Simulation summary

the dissociation step SiOC(CF₃)(CHC(CF₃)(O))(a) → hfac(a) + Si(a) at the (111) face of Rh (hfac: hexafluoroacetylacetonate) was studied in r²SCAN+rVV10//rev-vdW-DF2 (remark: not checked against measurements; the slab's lower magnetic state isn't used), where its reaction energy with each species adsorbed separately equals 0.30 eV.
Within optB88-vdW//r²SCAN+rVV10, the reaction [C4H9S]* + MoCl5 → Cl* + [C4H9S]MoCl4 at a full inhibitor layer of butanethiol (bound by BuSH → C4H9S* + ½ H2; 5.7 per nm²), less one molecule per cell, on clean Ru(0001) surface (1.57 nm² cell) (remark: not checked against measurements; the separated products may be too high) is found to have a reaction energy including product desorption, relative to the separated reactants of 0.84 eV.